Simulation summary

Crystal & Space group & Case & Functional & Remark & Result \\
\hline
Ruddlesden-Popper SnBa2O4 & I4/mmm, #139 & niobium on the tin site, 1 in 5 & PBEsol+DMFT & - & largest lasting magnetic moment of any d shell in the paramagnetic regime 0.935 Bohr magnetons; largest instantaneous d-electron local moment 1.500 Bohr magnetons \\
Ga2Cu3Y & P6/mmm, #191 & tin on the gallium site, 1 in 12 & DFT-HSE06 & - & substitution energy 0.62 eV \\
Pb4O7Br & Imm2 & close pair & SOGGA11 & doubtful: it includes the strain energy of another functional's geometry & defect pairing energy (negative when pairing is favourable) 0.095 eV \\
NaBaHgBi & F-43m & - & PET-MAD-S 1.6+D3(BJ) (machine-learned potential) & - & average volume per atom 32.9 Å3/atom \\
Cu4MnSc5(110) slab & P4/mmm, #123 & 6.7 Å film & DFT-HSE06 & doubtful & total magnetic moment per atom 0.26 μ_B/atom \\
Pb8S5Se3 & Pm & As substituting for S (site 2 of 5), 1 in 10 & DFT-r2SCAN & doubtful & substitution energy 1.77 eV \\
Ag4Au5 & I4/mmm, #139 & gallium on the gold site (next to 4 Ag and 8 Au), 1 in 15 & PET-OMat-S (machine-learned potential) & - & substitution energy -0.24 eV \\
KCs2I3(11-20) slab & P-3m1, #164 & 7.9 Å film & DFT-HSE06 & - & CBM depth below vacuum 1.51 eV \\